DFT results

crystal & symmetry & method & ionization potential (IP) [eV] \\
\hline
PbAl4O8(2 0 -1) surface & C2/m & DFT-r2SCAN & 8.1 \\
Sb2Te3(0001) surface & R-3m & DFT (LDA) & 5.0 \\